Computed values

Crystal  Symmetry  System  Theory  Remark  Result
Cu2Pd3W(110)  P4/mmm  slab thickness = 5.9 Å  r2SCAN  -  D(E) averaged from about 0.2 eV below to about 0.2 eV above EF 0.539 states/eV per atom
As2BaFeRh  I-4m2  -  mTASK  -  D(E) averaged from about 0.2 eV below to about 0.2 eV above EF 0.319 states/eV per atom
TiNbMo2N4  P-6m2  (11-20) surface, 4.3 Å film  r2SCAN  -  D(E) averaged from about 0.2 eV below to about 0.2 eV above EF 0.688 states/eV per atom
Ni4Pt3(010)  Immm  slab thickness = 5.4 Å  PBEsol  -  D(E) averaged from about 0.2 eV below to about 0.2 eV above EF 1.490 states/eV per atom; near-EF spin polarization -55.51 %; max. atomic spin moment ms 0.878 Bohr magnetons
Fe3SiY2(10-10)  P63/mmc  slab thickness = 13.2 Å  HSE06  -  D(E) averaged from about 0.2 eV below to about 0.2 eV above EF 0.359 states/eV per atom; near-EF spin polarization -17.37 %
Mo3Ta4(11-20)  R3m  slab thickness = 11.3 Å  PBEsol  -  D(E) averaged from about 0.2 eV below to about 0.2 eV above EF 0.826 states/eV per atom
Ba2LaO3(001)  Immm  slab thickness = 11.5 Å  rev-vdW-DF2  -  D(E) averaged from about 0.2 eV below to about 0.2 eV above EF 0.356 states/eV per atom
Cu4La3Ru2  C2/m  -  vdW-DF3-opt2  -  D(E) averaged from about 0.2 eV below to about 0.2 eV above EF 0.654 states/eV per atom
AlW  Fd-3m  -  r²SCAN+rVV10  -  D(E) averaged from about 0.2 eV below to about 0.2 eV above EF 0.189 states/eV per atom; mean magnitude of the group velocity on the Fermi surface 4.492 10⁵ m/s
Ag4Sr(100)  I4/mmm  slab thickness = 6.4 Å  HISS+SOC  doubtful  D(E) averaged from about 0.2 eV below to about 0.2 eV above EF 0.310 states/eV per atom
Al4Co2PtRu  R-3m  -  r2SCAN  -  D(E) averaged from about 0.2 eV below to about 0.2 eV above EF 0.435 states/eV per atom; G_VRH 106.3 GPa; Hill Young's modulus EH 272.1 GPa; elastic stiffness c11 361.3 GPa; elastic stiffness c12 136.8 GPa; elastic stiffness c13 119.1 GPa
Ti6GaN  R-3  -  LDA  -  D(E) averaged from about 0.2 eV below to about 0.2 eV above EF 1.011 states/eV per atom